optPBE-vdW predicts that the Mo2Nb3W2(10-11) surface in R-3m, no. 166 (7.7-Å-thick slab) has a workfunction of 4.3 eV. hybrid DFT (HSE06) predicts that the CrTa2(001) surface in I4/mmm, no. 139 (4.8-Å-thick slab) (remark: doubtful) has a workfunction of 3.6 eV. hybrid DFT (HSE06) predicts that the As2Au3La(010) surface in P-1, no. 2 (14.1-Å-thick slab) (remark: doubtful) has a workfunction of 4.4 eV. DFT (LDA) predicts that the Au2GeSb(11-20) surface in R-3m, no. 166 (4.0-Å-thick slab) (remark: doubtful) has a workfunction of 4.7 eV.